Q: What does r2SCAN give for KCaBi2O6 [No. 26]?
A: The formation energy with respect to competing phases is 16 meV atom⁻¹ and the DOS at E_F is 0.11 per eV per atom.

Q: What does r2SCAN give for SrSiAs2 [No. 122]?
A: The formation energy with respect to competing phases is 31 meV atom⁻¹.

Task: estimate the r2SCAN result for Ni4Sb [No. 12].
Answer: formation energy with respect to competing phases 48 meV atom⁻¹ and DOS at E_F 0.83 per eV per atom

Q: What does r2SCAN give for RbBF4 [No. 137]?
A: The formation energy with respect to competing phases is 11 meV atom⁻¹.

Task: estimate the PBE result for CsPt2Ge2 [Fmmm].
Answer: formation energy with respect to competing phases -68 meV atom⁻¹

Q: What does r2SCAN+rVV10 give for Cd(OH)2·2H2O [No. 12]?
A: The formation energy with respect to competing phases is 6 meV atom⁻¹.

Task: estimate the r2SCAN+rVV10 result for BaMnCuP2 [No. 119].
Answer: formation energy with respect to competing phases 6 meV atom⁻¹

Q: What does r2SCAN give for CaYSi4N7 [No. 173]?
A: The formation energy with respect to competing phases is 41 meV atom⁻¹.

Q: What does r2SCAN give for AcThB2C2 [C2/m]?
A: The formation energy with respect to competing phases is 38 meV atom⁻¹ and the DOS at E_F is 0.34 per eV per atom.

Task: estimate the r2SCAN result for ScInSb2O8 [No. 15].
Answer: formation energy with respect to competing phases 7 meV atom⁻¹

Q: What does r2SCAN give for Tb2AlC2H [R-3m]?
A: The formation energy with respect to competing phases is 24 meV atom⁻¹ and the DOS at E_F is 0.03 per eV per atom.

Q: What does r2SCAN give for CaSiN2 [No. 33]?
A: The formation energy with respect to competing phases is 7 meV atom⁻¹.